Simulation summary

Compound  Space group  Functional  Remark  Formation energy [eV per atom]
Pd3Al  Pm-3m, cubic  rSCAN  doubtful: it includes the strain energy of another functional's geometry  -0.61